Calculated properties

compound & symmetry & system & measured & theory & bulk modulus [GPa] \\
\hline
tetragonal ordered Ba$_{0.25}$Sr$_{0.25}$Ca$_{0.5}$O & P4/mmm & - & - & PBEsol & 95 \\
orthorhombic ordered Mg$_{0.2}$Zn$_{0.8}$Se$_{0.2}$Te$_{0.8}$ & Imm2 & - & - & MACE-MPA-0 (machine-learned potential) & 45 \\
trigonal InGa$_4$AlSb$_6$ & P3m1 & - & - & MACE-MPA-0 (machine-learned potential) & 47 \\
AlSiS3 & P-31m & - & - & LDA & 40 \\
orthorhombic silica & C222$_1$ & at p = 4 GPa & SiO2 (amorphous, fused quartz) at ambient pressure: bulk modulus = 36.9 GPa (293 K) & PET-OMAD-S (machine-learned potential) & 37 \\
rhombohedral AlGeTe & R$\bar{3}$m & - & - & PET-OMat-S+D3(BJ) (machine-learned potential) & 31 \\
rhombohedral ordered Sc$_{0.2}$In$_{0.4}$Ga$_{0.4}$N & R3m & - & - & PBEsol & 152 \\
trigonal CdHg$_5$S$_4$Te$_2$ & P3m1 & - & - & Stillinger-Weber (force field) & 55 \\
rhombohedral CaYS$_2$ & R$\bar{3}$m & - & - & PET-OMat-S (machine-learned potential) & 71 \\
rhombohedral Zr$_3$Mg$_2$ & R$\bar{3}$m & - & - & MACE-MPA-0 (machine-learned potential) & 71 \\
tetragonal MgY$_2$ZrN$_4$ & I$\bar{4}$2m & - & - & MACE-MPA-0 (machine-learned potential) & 108 \\
orthorhombic BeZnS$_2$ & Pmn2$_1$ & - & - & PBEsol & 87 \\
tetragonal Ta$_2$VRh & P4/mmm & - & - & PET-OMat-S (machine-learned potential) & 211 \\
tetragonal VRuNi$_2$ & P4/mmm & - & - & HSE06 & 264 \\
monoclinic Rb$_2$NaInBr$_4$ & P2/m & - & - & SevenNet-l3i5 (machine-learned potential) & 15 \\
MgInAlO4 & Imma & - & - & PET-MAD-S 1.6 (machine-learned potential) & 162 \\
monoclinic V$_8$NiPd$_2$Pt & C2/m & - & - & PBEsol & 221 \\
tetragonal Er$_2$ScInO & P4/mmm & - & - & SevenNet-l3i5 (machine-learned potential) & 107 \\
rocksalt strontium oxide & Fm$\bar{3}$m & - & bulk modulus = 88 GPa (ultrasonics) & AFQMC & 97 \\
orthorhombic Al$_2$GeO$_5$ & Cmcm & - & - & PBEsol & 203 \\
rhombohedral Cs$_2$K$_2$CdP$_2$ & R$\bar{3}$m & - & - & PET-MAD-S 1.6 (machine-learned potential) & 17 \\
cubic Sr$_2$GaPO$_6$ & Fm$\bar{3}$m & - & - & PET-OMAD-S (machine-learned potential) & 189 \\
trigonal Ti$_2$TaMo$_3$ & P3m1 & - & - & PBEsol & 205 \\
Na4Au2PAs & Amm2 & - & - & PET-OMat-S (machine-learned potential) & 28 \\
tetragonal YAuInGa$_4$ & P4/mmm & - & - & PBEsol & 79 \\
rhombohedral La$_2$PtTe & R$\bar{3}$m & - & - & rev-vdW-DF2 & 63 \\
Al5As2Sb3 & R-3m & - & - & r²SCAN & 73 \\
Co2Ni2GeSi & P4mm & - & - & MACE-MPA-0 (machine-learned potential) & 175 \\
Rb2PoI6 & I4/m & - & - & PBEsol & 11 \\
tetragonal ordered Cd$_{0.6}$Zn$_{0.4}$Se$_{0.2}$Te$_{0.8}$ & I$\bar{4}$m2 & - & - & Stillinger-Weber (force field) & 51 \\
HfTi5Fe4Ni2 & I4/mmm & - & - & PET-OMat-S (machine-learned potential) & 160 \\
YNiGa & P63/mmc & - & - & PBEsol & 95 \\